{"formula": "am-InGaZnO4", "case": "In atom (with a share of the trapped electrons; neighbours O at 2.06, 2.22, 2.23, 2.29 and 2.53 Å; nearest metal In at 2.82 Å; 2.01 Å from the defect) at an O vacancy (charge 0; the missing O was bonded to 3 In and 1 Ga; nearest metals In at 1.9 Å, In at 2.0 Å, In at 2.5 Å, Ga at 2.5 Å and Ga at 2.9 Å)", "xc": "r²SCAN ΔSCF", "remark": "not checked against measurements; a learned potential made the glass", "In 3d core-level binding energy shift relative to the In average in the defect-free film [eV]": -0.07}